DFT results

compound & space group & case & theory & result \\
\hline
Mg$_{30}$FeCrO$_{32}$ & Pmmm, orthorhombic & - & r2SCAN+U & mean atoms-in-molecules (AIM) charge on Mg 1.74 e; mean atoms-in-molecules (AIM) charge on Fe 1.39 e; mean atoms-in-molecules (AIM) charge on Cr 1.42 e; mean atoms-in-molecules (AIM) charge on O -1.72 e \\
Li$_2$UZrO$_6$ & R3, rhombohedral & - & DFT-r2SCAN & V$_{zz}$(U) -0.193 ×10²¹ V/m²; EFG asymmetry parameter η at the U site 0.00; V$_{zz}$(Zr) -0.45 ×10²¹ V/m²; EFG asymmetry parameter η at the Zr site 0.00; magnitude of the Zr quadrupole coupling constant 1.93 MHz; highest nuclear quadrupole resonance frequency of zirconium 0.578 MHz \\
SrCa$_{19}$ & P4/mmm, tetragonal & - & DFT-r2SCAN & average QTAIM atomic volume of Sr 32.1 Å^3; average QTAIM atomic volume of Ca 44.1 Å^3 \\
La2Pt15Au2 & R-3m & - & DFT-r2SCAN & per-atom electron population of the occupied Au(5d) states 9.7; centroid of the occupied Au 5d PDOS (E$_F$ = 0) -4.14 eV \\
Y$_4$Co$_3$Ge$_8$ & Pmm2, orthorhombic & - & DFT-r2SCAN & R at λ = 450 nm 46 %; R at λ = 550 nm 45 %; R at λ = 633 nm 44 %; R at λ = 650 nm 44 % \\
NaN2HO6 & C2/c & - & DFT-HSE06 & computed minimum direct band gap 5.51 eV; computed band gap including spin-orbit coupling 5.47 eV \\
ScNi$_2$Sb$_2$ & P4/nmm, tetragonal & - & DFT-r2SCAN & average QTAIM atomic volume of Sc 13.2 Å^3; average QTAIM atomic volume of Ni 15.6 Å^3; average QTAIM atomic volume of Sb 24.6 Å^3 \\
Ru$_2$GeSi & P4/mmm, tetragonal & - & DFT-r2SCAN & σ$_{abs}$/V for a small spherical nanoparticle in water at λ = 400–700 nm 11 μm²/μm³; σ$_{abs}$/V for a small spherical nanoparticle in water at λ = 700–1350 nm 8.2 μm²/μm³ \\
TiMoB$_2$ & Amm2, orthorhombic & - & DFT-r2SCAN & mean atoms-in-molecules (AIM) charge on Ti 1.46 e; mean atoms-in-molecules (AIM) charge on Mo 0.47 e; mean atoms-in-molecules (AIM) charge on B -0.96 e \\
C$_{12}$H$_{16}$N$_2$O$_4$ & P$\bar{1}$, triclinic & - & r2SCAN+rVV10 & enthalpy of formation -0.21 eV atom⁻¹ \\
Y$_5$Ir$_2$Zn & I4/mcm, tetragonal & Ir-193 Mossbauer data & DFT-r2SCAN & Ir Mössbauer shift δ (w.r.t. Ir metal) 2.53 mm/s \\
CsAgPb$_2$Cl$_7$ & I$\bar{4}$m2, tetragonal & - & r2SCAN+rVV10 & colour parameter L* 38; color coordinate a* 2; CIELAB b* -3; C* value in CIELAB color space 3 \\
Na$_2$Zn$_3$SnAs$_4$ & Cm, monoclinic & Sn-119 Mossbauer data & DFT-r2SCAN & isomer shift at Sn nuclei (CaSnO$_3$ or SnO$_2$ standard) 1.79 mm/s; ΔE$_Q$(Sn) 0.35 mm/s; V$_{zz}$(Sn) -4.20 ×10²¹ V/m²; EFG asymmetry parameter η at the Sn site 0.04 \\
CsScP2Se7 & C2 & - & r2SCAN+rVV10 & closest P–Se contact distance 2.18 Å; closest Sc–Se contact distance 2.69 Å; closest Cs–Se contact distance 3.62 Å \\
LaPuBr$_5$ & P2$_1$/m, monoclinic & - & r2SCAN+rVV10 & b-axis hole mass m$_h$,b 5.3 mₑ; hole effective mass at 2° from the a* axis 13 mₑ \\
Ba$_4$GaSbO$_8$ & Cmmm, orthorhombic & - & r2SCAN with spin–orbit coupling & hole-band spin splitting 0.00 meV; valence-band spin-splitting strength α$_v$ 0.00 eV Å; spin splitting Δ$_{CB}$ 0.00 meV; conduction-band spin-splitting coefficient α 0.00 eV Å \\